Computed values

Compound; System; Functional; Remark; Result
an O vacancy near the interface of amorphous Al2O3 on amorphous InGa3Zn2O8; 1.1 Å into the amorphous InGa3Zn2O8 from interface 1, at a site bonded to 2 Ga + 1 In; HSE06; one site in one model; "net spin moment (charge state 0) 0.00 μB; shortest distance across the vacancy, Ga-Ga (charge state 0) 3.18 Å"
a Si dangling bond (backed by two N and one O) with P in place of the Si near the interface of SiO2 on Si3N4; 0.7 Å into the amorphous Si3N4 from interface 2; HSE06; one site in one model; "net spin moment (charge state +1) 1 μB; length of the P atom's shortest bond, to O (charge state +1) 1.549 Å; intrinsic atomic orbital (IAO) charge of the P atom (charge state +1) 1.52 e; largest Hirshfeld spin of one atom, on P (charge state +1) 0.53 μB"